Simulation summary

Within r2SCAN meta-GGA, TiNiIrZn (I-4m2, No. 119) is found to have a Ni-site Vzz of -0.13 ×10²¹ V/m². Fe₃Co (Cmmm, No. 65) was studied in r2SCAN + spin-orbit coupling, where its MAE/V equals 0.010 MJ/m³ and its magnetocrystalline anisotropy (MCA) equals 0.0007 meV per magnetic atom. Within r2SCAN+rVV10, Rb₃Ce₃CrSe₈ (R-3m, No. 166) is found to have an electron occupation of the 4f subshell per cerium atom of 1.1 and a band center ε_4f − EF of occupied Ce states of -0.53 eV. MgMnAu₂ (P4/mmm, No. 123) was studied in r2SCAN + spin-orbit coupling, where its Mn orbital moment for magnetization along the c axis equals -0.013 Bohr magnetons. A substitutional Cr impurity at the Mg site (CrMg) in MgSeO₄ (Cmcm, No. 63) was studied in r2SCAN with HSE06 band edges (remark: further charges may be stable), where its Ec − ε(-4/-2) equals 0.28 eV. Within r2SCAN meta-GGA, PtCu₁₅Zn₄ (P4/mmm, No. 123) is found to have a Pt-site Vzz of 1.27 ×10²¹ V/m² and a quadrupole asymmetry parameter for platinum of 0.00. Within r2SCAN meta-GGA, Mn₂CuGa₄ (I4/mmm, No. 139) is found to have an A^U of 28. HgIn₄I₂Br₂ (C2/m, No. 12) was studied in r2SCAN+rVV10, where its Hg-site Vzz equals 15.4 ×10²¹ V/m², its quadrupole asymmetry parameter for mercury equals 0.87, its Hg quadrupolar coupling constant CQ (absolute value) equals 144 MHz and its highest NQR transition frequency for Hg equals 80.6 MHz. Within r2SCAN meta-GGA, Ti₂MnIr₂CuGa₂ (P-4m2, No. 115) is found to have a quadrupole asymmetry parameter for manganese of 0.69. A random alloy of As0.733Sb1.267Te3 (R-3m) was studied in HSE06 hybrid DFT, where its computed band gap equals 0.52 eV. Within r2SCAN meta-GGA, 18H-SiC (remark: signs depend on the cell's orientation) is found to have an electro-optic tensor element r33 of -0.15 pm/V. Within r2SCAN meta-GGA, RuIrSi₂ (Cm, No. 8) is found to have an Ir quadrupolar coupling constant CQ (absolute value) of 354 MHz and a highest NQR transition frequency for Ir of 203 MHz.